compound & space group & system & functional & result \\
\hline
ordered Sn0.5Si0.125Ge0.375 & Pmm2 & - & DFT-LDA & density of states within about 0.2 eV of the Fermi level 0.124 states/eV per atom \\
ordered Sn0.5Ge0.5 & F-43m & -0.75% biaxial strain in the (110) plane & GGA-PBEsol & density of states within about 0.2 eV of the Fermi level 0.044 states/eV per atom; energy relative to the unstrained cell 1.208 meV/atom; mean in-plane stress, positive in tension -0.806 GPa \\
MnPbSc & P63/mmc & - & PBEsol+SOC & density of states within about 0.2 eV of the Fermi level 1.027 states/eV per atom; largest spin moment on one atom 3.318 μB; largest orbital moment on one atom, in size 0.046 μB \\
Ni2ZrGe2 & I4/mmm & - & SCAN & density of states within about 0.2 eV of the Fermi level 0.556 states/eV per atom \\
RhRu2 & P63/mmc & - & vdW-DF-cx & density of states within about 0.2 eV of the Fermi level 0.984 states/eV per atom \\
WTaC2 & Pmm2 & - & DFT-LDA & density of states within about 0.2 eV of the Fermi level 0.604 states/eV per atom; mean Fermi velocity 3.798 10⁵ m/s \\
CuLa2Si & Pmm2 & - & mBEEF & density of states within about 0.2 eV of the Fermi level 0.658 states/eV per atom; mean Fermi velocity 2.577 10⁵ m/s \\
LaMgP2Pt2 & P-3m1 & on the lattice of MgLaNi2P2 & HSE06 hybrid DFT & density of states within about 0.2 eV of the Fermi level 0.304 states/eV per atom \\
NbRuSi & P-6m2 & +2% biaxial strain in the (10-10) plane & HSE06 hybrid DFT & density of states within about 0.2 eV of the Fermi level 0.399 states/eV per atom; mean Fermi velocity 6.804 10⁵ m/s; energy relative to the unstrained cell 13.39 meV/atom; mean in-plane stress, positive in tension 7.202 GPa \\
AuIn2Ni & P-3m1 & - & DFT-LDA & density of states within about 0.2 eV of the Fermi level 0.425 states/eV per atom; mean Fermi velocity 8.471 10⁵ m/s \\
Co4Ga3Ge & P4/mmm & -0.5% uniaxial strain along [110] & HSE12s & density of states within about 0.2 eV of the Fermi level 0.351 states/eV per atom; spin polarisation near the Fermi level -41.44 %; largest spin moment on one atom 2.004 μB; energy relative to the unstrained cell -0.279 meV/atom; uniaxial stress, positive in tension -0.035 GPa \\
AlNiPtTi & F-43m & - & r2SCAN-L & density of states within about 0.2 eV of the Fermi level 0.837 states/eV per atom; mean Fermi velocity 2.994 10⁵ m/s \\
TiSn2 & Fddd & - & optPBE-vdW & density of states within about 0.2 eV of the Fermi level 0.484 states/eV per atom \\
AgNi2Sn2 & P3m1 & - & LAK & density of states within about 0.2 eV of the Fermi level 0.318 states/eV per atom \\
ScTiP & P4/nmm & - & HSE06 hybrid DFT & density of states within about 0.2 eV of the Fermi level 0.664 states/eV per atom \\
Pt3Al & Pm-3m & -0.8% biaxial strain in the (110) plane & r2SCAN meta-GGA & density of states within about 0.2 eV of the Fermi level 0.640 states/eV per atom; mean Fermi velocity 4.057 10⁵ m/s; energy relative to the unstrained cell 2.499 meV/atom; mean in-plane stress, positive in tension -3.424 GPa \\
Al3Ru4W & I4/mmm & - & HSE06 hybrid DFT & density of states within about 0.2 eV of the Fermi level 0.203 states/eV per atom \\
ordered Sn0.2Ge0.8 & R3m & at 1.5 GPa & DFT-LDA & density of states within about 0.2 eV of the Fermi level 0.035 states/eV per atom \\
YZrIr2Al & I-4m2 & - & mBEEF & density of states within about 0.2 eV of the Fermi level 0.720 states/eV per atom \\
AgCu2Ni & P4mm & - & HSE12s+SOC & density of states within about 0.2 eV of the Fermi level 0.309 states/eV per atom; mean Fermi velocity 7.881 10⁵ m/s \\
GeSbTe3 & R3m & - & optB88-vdW & density of states within about 0.2 eV of the Fermi level 0.591 states/eV per atom \\
Rh3Al & I4/mmm & - & HSE06 hybrid DFT & density of states within about 0.2 eV of the Fermi level 0.366 states/eV per atom; mean Fermi velocity 3.694 10⁵ m/s \\
La2Pt & I4/mcm & - & WC & density of states within about 0.2 eV of the Fermi level 1.174 states/eV per atom \\
Mo5W & Cmmm & - & r2SCAN+SOC & density of states within about 0.2 eV of the Fermi level 0.531 states/eV per atom \\
HfZnZr & I4mm & - & DFT-LDA & density of states within about 0.2 eV of the Fermi level 0.978 states/eV per atom; mean Fermi velocity 3.416 10⁵ m/s; shear modulus (Hill average) 40.78 GPa; Young's modulus (Hill average) 109.9 GPa; elastic constant C11 165.8 GPa; elastic constant C12 81.16 GPa \\
Nb3Pd & Pm-3n & - & HSE06 hybrid DFT & density of states within about 0.2 eV of the Fermi level 0.731 states/eV per atom \\
B4Mo3Ti & Pmm2 & - & HSEsol+SOC & density of states within about 0.2 eV of the Fermi level 0.276 states/eV per atom \\
AuV & P21/m & - & HSE06 hybrid DFT & density of states within about 0.2 eV of the Fermi level 0.488 states/eV per atom; mean Fermi velocity 4.604 10⁵ m/s \\
SnGe3 & R3m & +1.5% biaxial strain in the (0001) plane, other dimensions held & GGA-PBEsol & density of states within about 0.2 eV of the Fermi level 0.078 states/eV per atom; energy relative to the unstrained cell 4.785 meV/atom; mean in-plane stress, positive in tension 2.022 GPa \\
1T-TiTe2 & P-3m1 & on the lattice of TaTe2 & LDA (VWN) & density of states within about 0.2 eV of the Fermi level 0.531 states/eV per atom; mean Fermi velocity 4.001 10⁵ m/s \\
Al2RhTi & P-6m2 & - & GGA-PBEsol & density of states within about 0.2 eV of the Fermi level 0.816 states/eV per atom; mean Fermi velocity 3.333 10⁵ m/s; shear modulus (Hill average) 75.75 GPa; Young's modulus (Hill average) 192.2 GPa; elastic constant C11 205.5 GPa; elastic constant C12 80.22 GPa \\
Al3BP3Sb & P3m1 & at 6 GPa & r2SCAN meta-GGA & density of states within about 0.2 eV of the Fermi level 0.127 states/eV per atom \\